DFT results

| crystal | system | theory | remark | result |
|---|---|---|---|---|
| CH3CH2OH* dissociation to CH3CH2O* + H* on CO/Rh(111) with 9.9 CO species/nm² | 1.01 nm² cell | harmonic transition-state theory on rev-vdW-DF2 | this method missed its lab check on clean surfaces' barriers | log10 of the forward rate constant in s⁻¹ (200 °C) 1.1; log10 of the forward rate constant in s⁻¹ (300 °C) 3.2; log10 of the forward rate constant in s⁻¹ (400 °C) 4.7; log10 of the backward rate constant in s⁻¹ (300 °C, per site at unit coverages) 7.2; log10 of the reaction probability per collision from the gas (300 °C, if the layer doesn't block it) -8.0 |
| reaction MoOCl4* + B* → MoOCl3* + BCl* on the Mo(321) surface | - | harmonic transition-state theory on rev-vdW-DF2 | this method missed its lab check on barriers; a much lower path may exist; only an estimate, as no saddle converged; further bonds break past the saddle | log10 of the forward rate constant in s⁻¹ (200 °C, per site at unit coverages) -5.2; log10 of the forward rate constant in s⁻¹ (300 °C, per site at unit coverages) -2.1; log10 of the forward rate constant in s⁻¹ (400 °C, per site at unit coverages) 0.1; log10 of the backward rate constant in s⁻¹ (300 °C, per site at unit coverages) -10.1 |
| reaction Mo((CH3)3CNH)(NH)* → Mo((CH3)3CNH)N* + H* on Mo/N-terminated β-Mo2N(001) | - | harmonic transition-state theory on RPBE//rev-vdW-DF2 | - | log10 of the forward rate constant in s⁻¹ (200 °C) 2.1; log10 of the forward rate constant in s⁻¹ (300 °C) 4.0; log10 of the forward rate constant in s⁻¹ (400 °C) 5.4; log10 of the backward rate constant in s⁻¹ (300 °C, per site at unit coverages) 4.2 |
| reaction Ru(acac)3* → Ru(CH3C(O)CHC(CH2)O)(acac)2* + H* on Ru(0001) precovered with 0.6 acac per nm² | 1.59 nm² cell, acac: acetylacetonate | harmonic transition-state theory on RPBE//rev-vdW-DF2 | may be too fast, as any rise to the separated fragments isn't counted; the reactant is unbound in this method, so this means little | log10 of the forward rate constant in s⁻¹ (200 °C) 12.0; log10 of the forward rate constant in s⁻¹ (300 °C) 12.2; log10 of the forward rate constant in s⁻¹ (400 °C) 12.3 |
| cleavage of a bond to H in SiH3N(C(CH3)(NCH3))(CH3)* forming SiH2N(C(CH3)(NCH3))(CH3)* and H* on copper (111) | - | harmonic transition-state theory on optB88-vdW//rev-vdW-DF2 | the same calculation in rev-vdW-DF2 missed its lab check on barriers; it probably has a faster way to split | log10 of the forward rate constant in s⁻¹ (200 °C) 12.9; log10 of the forward rate constant in s⁻¹ (300 °C) 13.0; log10 of the forward rate constant in s⁻¹ (400 °C) 13.0; log10 of the backward rate constant in s⁻¹ (300 °C, per site at unit coverages) 6.4; log10 of the reaction probability per collision from the gas (300 °C) -0.1 |
| the reaction cyclo[CH2CH2CHCHCH]* → CpH* + H* on Si/Ti-terminated C54-TiSi2(131) (axes a < b < c) | - | harmonic transition-state theory on optB88-vdW//rev-vdW-DF2 | the same calculation in rev-vdW-DF2 missed its lab check on barriers | log10 of the forward rate constant in s⁻¹ (200 °C) 8.9; log10 of the forward rate constant in s⁻¹ (300 °C) 9.6; log10 of the forward rate constant in s⁻¹ (400 °C) 10.2; log10 of the backward rate constant in s⁻¹ (300 °C, per site at unit coverages) 9.7 |
| Me-amd transfer from adsorbed Al(CH3CH(CH2)CH3)2(Me-amd) to the Al/Ni-terminated NiAl(110) surface (leaving adsorbed Al(CH3CH(CH2)CH3)2) | Me-amd: N,N'-dimethylacetamidinate | harmonic transition-state theory on RPBE//rev-vdW-DF2 | the reactant is unbound in this method, so this means little | log10 of the forward rate constant in s⁻¹ (200 °C) 10.5; log10 of the forward rate constant in s⁻¹ (300 °C) 10.9; log10 of the forward rate constant in s⁻¹ (400 °C) 11.2 |
| reaction dmap* → CH3N(CH3)CH2C(CH3)O* + H* on Si-terminated NiSi2(111) | dmap: 1-dimethylamino-2-propoxide | harmonic transition-state theory on RPBE//rev-vdW-DF2 | the barrier may be too low, as DFT didn't follow the whole path | log10 of the forward rate constant in s⁻¹ (200 °C) -1.9; log10 of the forward rate constant in s⁻¹ (300 °C) 0.8; log10 of the forward rate constant in s⁻¹ (400 °C) 2.7; log10 of the backward rate constant in s⁻¹ (300 °C, per site at unit coverages) 6.8 |
| NH2* → NH* + H* on Pt(111) | - | harmonic transition-state theory on r2SCAN+rVV10//rev-vdW-DF2 | the same calculation in rev-vdW-DF2 missed its lab check on barriers | log10 of the forward rate constant in s⁻¹ (200 °C) 3.1; log10 of the forward rate constant in s⁻¹ (300 °C) 4.9; log10 of the forward rate constant in s⁻¹ (400 °C) 6.1; log10 of the backward rate constant in s⁻¹ (300 °C, per site at unit coverages) 1.4 |
| reaction cod* + O* → cyclo[CCH2CH2CHCHCH2CH2CH]* + OH* on Ir(111) | cod: 1,5-cyclooctadiene | harmonic transition-state theory on RPBE//rev-vdW-DF2 | - | log10 of the forward rate constant in s⁻¹ (200 °C, per site at unit coverages) 3.6; log10 of the forward rate constant in s⁻¹ (300 °C, per site at unit coverages) 5.2; log10 of the forward rate constant in s⁻¹ (400 °C, per site at unit coverages) 6.4; log10 of the backward rate constant in s⁻¹ (300 °C, per site at unit coverages) 3.7 |
| decomposition of adsorbed SiH3Br to adsorbed SiH2Br and adsorbed H on the silicon-terminated (10-11) face of hexagonal MoSi2 | - | harmonic transition-state theory on RPBE//rev-vdW-DF2 | the saddle is mainly another motion than the bond's breaking; further bonds break past the saddle; the reactant is unbound in this method, so this means little | log10 of the forward rate constant in s⁻¹ (200 °C) 8.4; log10 of the forward rate constant in s⁻¹ (300 °C) 9.0; log10 of the forward rate constant in s⁻¹ (400 °C) 9.4 |
| the reaction Ru(acac)(CO)2* → Ru(CO)2* + acac* on Ru/Si-terminated CsCl-type RuSi(110) | acac: acetylacetonate | harmonic transition-state theory on r2SCAN+rVV10//rev-vdW-DF2 | the same calculation in rev-vdW-DF2 missed its lab check on barriers; the saddle is mainly another motion than the bond's breaking | log10 of the forward rate constant in s⁻¹ (200 °C) -3.6; log10 of the forward rate constant in s⁻¹ (300 °C) -0.6; log10 of the forward rate constant in s⁻¹ (400 °C) 1.4; log10 of the backward rate constant in s⁻¹ (300 °C, per site at unit coverages) 2.9 |
| loss of one N atom from adsorbed CCN to the Co/Si-terminated CoSi(100) surface, leaving C2* and N* | - | harmonic transition-state theory on optB88-vdW//rev-vdW-DF2 | the same calculation in rev-vdW-DF2 missed its lab check on barriers | log10 of the forward rate constant in s⁻¹ (200 °C) -2.7; log10 of the forward rate constant in s⁻¹ (300 °C) -0.1; log10 of the forward rate constant in s⁻¹ (400 °C) 1.8; log10 of the backward rate constant in s⁻¹ (300 °C, per site at unit coverages) 4.8 |
| bond scission in Ta(NH3)Br4* to give TaBr4* and NH3* on the N-terminated ε-TaN(10-11) slab | - | harmonic transition-state theory on optB88-vdW//rev-vdW-DF2 | the same calculation in rev-vdW-DF2 missed its lab check on barriers | log10 of the forward rate constant in s⁻¹ (200 °C) 0.4; log10 of the forward rate constant in s⁻¹ (300 °C) 2.7; log10 of the forward rate constant in s⁻¹ (400 °C) 4.3; log10 of the backward rate constant in s⁻¹ (300 °C, per site at unit coverages) -6.2 |
| the reaction SiF3* → SiF2* + F* on Ni-terminated δ-Ni2Si(100) (axes b < a < c) | - | harmonic transition-state theory on rev-vdW-DF2 | this method missed its lab check on barriers | log10 of the forward rate constant in s⁻¹ (200 °C) 3.4; log10 of the forward rate constant in s⁻¹ (300 °C) 5.1; log10 of the forward rate constant in s⁻¹ (400 °C) 6.2; log10 of the backward rate constant in s⁻¹ (300 °C, per site at unit coverages) 9.7 |
| the reaction AlH3(N(CH3)3)* → AlH2(N(CH3)3)* + H* on Ni(111) | - | harmonic transition-state theory on r2SCAN+rVV10//rev-vdW-DF2 | the same calculation in rev-vdW-DF2 missed its lab check on barriers; it probably has a faster way to split | log10 of the forward rate constant in s⁻¹ (200 °C) 12.9; log10 of the forward rate constant in s⁻¹ (300 °C) 12.9; log10 of the forward rate constant in s⁻¹ (400 °C) 13.0; log10 of the backward rate constant in s⁻¹ (300 °C, per site at unit coverages) 11.7; log10 of the reaction probability per collision from the gas (300 °C) 0.0 |
| the reaction SiBr2I2* → SiBrI2* + Br* on Si-terminated tetragonal WSi2(112) | - | harmonic transition-state theory on r2SCAN+rVV10//rev-vdW-DF2 | the same calculation in rev-vdW-DF2 missed its lab check on barriers; an adsorbate has partly split; a pose with a barely broken bond is lower | log10 of the forward rate constant in s⁻¹ (200 °C) 10.0; log10 of the forward rate constant in s⁻¹ (300 °C) 10.4; log10 of the forward rate constant in s⁻¹ (400 °C) 10.7 |
| the reaction cyclo[CH2CHCHCHCHCH]* → C6H6* + H* on W(110) | - | harmonic transition-state theory on r2SCAN+rVV10//rev-vdW-DF2 | the same calculation in rev-vdW-DF2 missed its lab check on barriers | log10 of the forward rate constant in s⁻¹ (200 °C) 12.9; log10 of the forward rate constant in s⁻¹ (300 °C) 12.9; log10 of the forward rate constant in s⁻¹ (400 °C) 13.0; log10 of the backward rate constant in s⁻¹ (300 °C, per site at unit coverages) 3.9 |
| decomposition of adsorbed cyclo[CH2CH2CHCHCH] to adsorbed cyclopentadiene and an adsorbed hydrogen atom on the Al/Ir-terminated (110) face of IrAl | - | harmonic transition-state theory on r2SCAN+rVV10//rev-vdW-DF2 | the same calculation in rev-vdW-DF2 missed its lab check on barriers | log10 of the forward rate constant in s⁻¹ (200 °C) 7.2; log10 of the forward rate constant in s⁻¹ (300 °C) 8.3; log10 of the forward rate constant in s⁻¹ (400 °C) 9.1; log10 of the backward rate constant in s⁻¹ (300 °C, per site at unit coverages) 0.1 |
| elementary step SiBrI* + * → SiBr* + I* on Mo3Si(110) with Si termination | - | harmonic transition-state theory on rev-vdW-DF2 | this method missed its lab check on barriers | log10 of the forward rate constant in s⁻¹ (200 °C) 11.3; log10 of the forward rate constant in s⁻¹ (300 °C) 11.6; log10 of the forward rate constant in s⁻¹ (400 °C) 11.8; log10 of the backward rate constant in s⁻¹ (300 °C, per site at unit coverages) 10.2 |
| splitting of molecularly adsorbed H2 into 2 H adatoms on Ni/Si-terminated NiSi(111) | - | harmonic transition-state theory on rev-vdW-DF2 | this method missed its lab check on barriers | log10 of the forward rate constant in s⁻¹ (200 °C) 7.8; log10 of the forward rate constant in s⁻¹ (300 °C) 8.0; log10 of the forward rate constant in s⁻¹ (400 °C) 8.2; log10 of the backward rate constant in s⁻¹ (300 °C, per site at unit coverages) 2.0; log10 of the reaction probability per collision from the gas (300 °C) -2.9 |
| Ta(CH3)3Cl2(a) + Al(a) → Ta(CH3)3Cl(a) + AlCl(a) on Al3Ta(110) (Al-terminated) | - | harmonic transition-state theory on RPBE//rev-vdW-DF2 | an adsorbed state has a lower form, perhaps behind a barrier; the path may rise further; only an estimate, as no saddle converged | log10 of the forward rate constant in s⁻¹ (200 °C, per site at unit coverages) 6.3; log10 of the forward rate constant in s⁻¹ (300 °C, per site at unit coverages) 7.1; log10 of the forward rate constant in s⁻¹ (400 °C, per site at unit coverages) 7.7 |
| elementary step cyclo[C(CH2CH3)(SiI2)CHCHCHCH]* → cyclo[C(CH2CH3)(SiI)CHCHCHCH]* + I* over Si-terminated IrSi(011) (lattice parameters b < a < c) | - | harmonic transition-state theory on RPBE//rev-vdW-DF2 | - | log10 of the forward rate constant in s⁻¹ (200 °C) 11.5; log10 of the forward rate constant in s⁻¹ (300 °C) 11.7; log10 of the forward rate constant in s⁻¹ (400 °C) 11.8; log10 of the backward rate constant in s⁻¹ (300 °C, per site at unit coverages) 8.3 |
| reaction CuCl* + Al* → AlCl* + Cu* on Al-terminated θ-CuAl2(001) | - | harmonic transition-state theory on r2SCAN+rVV10//rev-vdW-DF2 | the same calculation in rev-vdW-DF2 missed its lab check on barriers; the saddle is only one stage's, and another may be higher; DFT didn't follow the whole path | log10 of the forward rate constant in s⁻¹ (200 °C, per site at unit coverages) 6.6; log10 of the forward rate constant in s⁻¹ (300 °C, per site at unit coverages) 7.7; log10 of the forward rate constant in s⁻¹ (400 °C, per site at unit coverages) 8.5 |